PET-OMat-S (machine-learned potential) run on Ru2Cu (P-6m2, hexagonal) finished: volume = 13.4 Å3/atom
DFT-r2SCAN run on MgAg2SnS4 (I-42m, tetragonal), cell parameters taken from MgAg2SnSe4 finished: average nearest-neighbor distance = 2.546 Å, S-site bond length averaged over the 4 nearest neighbours = 2.616 Å
HISS run on MgCdZnSe2S (P1, triclinic) finished: calculated band gap E_g = 3.08 eV
MACE-MPA-0 (machine-learned potential) run on Co2GaGe (Fm-3m, cubic), +1.5% biaxial strain parallel to (001) (remark: without LO-TO splitting) finished: highest Γ-point phonon frequency = 210 cm-1